Formula  System  Theory  Remark  Result
bare (111) slab of bixbyite-phase Y2O3  O atom (bonded to Mo, and to Y of the surface) of intact adsorbed MoO2Cl2, at a coverage of 0.52/nm²  r2SCAN on r2SCAN+rVV10 geometries  partly dissociated, with a bond stretched by over 18%; at best metastable, as a reacted form is lower; less sure, as electrons probably drifted into a level that the hole pulls down  Bader charge of O (with the core hole, counting its charge) -0.63 e; adsorbate's gain of Bader electrons with the core hole (which overstates the charge transfer) 0.37
bare (111) slab of bixbyite-phase In2O3  surface O atom (bonded to Mo of the adsorbate; 3.4 Å above the adsorbate-free surface's top heavy atom) beside reacted MoF6 (split into F5MoO (with O from the slab, on In) and F (on In)), at a coverage of 0.56/nm²  r2SCAN on r2SCAN+rVV10 geometries  other products may be lower  Bader charge of O (ground state) -0.68 e
Al2O3(0001) (α phase, clean surface)  surface O atom (bonded to Al, and to W of the adsorbate; 0.8 Å above the adsorbate-free surface's top heavy atom) beside intact adsorbed WOCl4, at a coverage of 0.73/nm²  r2SCAN on r2SCAN+rVV10 geometries  partly dissociated, with a bond stretched by over 18%; at best metastable, as a reacted form is lower; a bond of the surface opens  Bader charge of O (ground state) -1.16 e
monoclinic zirconium(IV) oxide  hydrogen–scandium complex (H_i–Sc_Zr), in the q = 0 charge state  r2SCAN  -  Bader charge of O (one atom 5.3 Å from the defect's centre) -1.35 e
clean rutile-TiO2(110) slab  surface O atom (bonded to 2 Ti, and to Si of the adsorbate; 0.1 Å above the adsorbate-free surface's top heavy atom) beside the adsorbed product of the step SiH3(NiPr2) → SiH3* + NiPr2*, at a coverage of 0.87/nm²  r2SCAN on r2SCAN+rVV10 geometries  the product may have lower forms  Bader charge of O (ground state) -1.47 e; Bader charge of O (with the core hole, counting its charge) -0.88 e
additional O atom in a-W50Si20N30  single supercell, lowest-energy position, d(W) = 1.94, 1.96, 2.01 Å  r2SCAN  a learned potential made the glass  Bader charge of O -1.14 e; rough partial volume of O 5.6 Å³; largest displacement of a host atom (one of N) 0.63 Å
A-type lanthanum sesquioxide  hydrogen–hafnium complex (H_i–Hf_La), +2 charge state, on the oxygen site with 4 lanthanum neighbors between 2.37 and 2.45 Å  r2SCAN  -  Bader charge of O (one atom 0.5 Å from the defect's centre) -1.36 e; Bader charge of O (one atom 2.5 Å from the defect's centre) -1.42 e; Bader charge of O (mean over 2 atoms 2.7 Å from the defect's centre) -1.35 e; Bader charge of La (one atom 2.8 Å from the defect's centre) 2.09 e; Bader charge of O (one atom 3.1 Å from the defect's centre) -1.41 e; Bader charge of La (mean over 2 atoms 3.2 Å from the defect's centre) 2.10 e
α-cristobalite SiO2(101) with 4.9 Q³ silanols/nm²  O atom (in CHFeO2; bonded to C and Fe; accepting an H bond from O; one of 2 alike) of the adsorbed product of the step O-Fe(C5H5)* + HCOOH → O-Fe(O2CH)* + CpH (earlier: FeCp2 binds at O-H and loses Cp as CpH), at a coverage of 0.61/nm²  r2SCAN on r2SCAN+rVV10 geometries  the product may have lower forms  Bader charge of O (ground state) -1.25 e; range of the initial-state O 1s shifts over the like atoms (highest less lowest) 0.06 eV